Simulation summary

At the rev-vdW-DF2 level, CH$_{3}$CH(CH)NC(CH$_{3}$)O(a) → CH$_{3}$CH(C)NC(CH$_{3}$)O(a) + H(a) on the Co(0001) facet (remark: this method missed its lab check) shows an activation barrier from the adsorbed reactant of 0.42 eV. At the rev-vdW-DF2 on r²SCAN+rVV10 geometries level, the reaction Si-N + HF → Si-F + H-N of one molecule with one Si-N bond in a-SiN:H with 20 at.% H (Si$_{44}$N$_{62}$H$_{26}$ model) (one site picked for a low TS, d(Si–N) = 1.78 Å, CN(attacked Si) = 4 N, CN(leaving N) = 1 H + 2 Si, angles to the bond at N = 112°, 133°) (remark: barely checked against measurements; the glass is a bond-switching model; probably about 0.2 eV too low, to judge by coupled cluster on molecules; the highest of 2 saddles; the attacked bond doesn't fully break; a higher saddle may lie on the way) shows a transition-state energy (relative to the free gas and the empty glass) of -0.25 eV and an activation barrier (from the molecule's lowest state beside the bond) of 0.27 eV.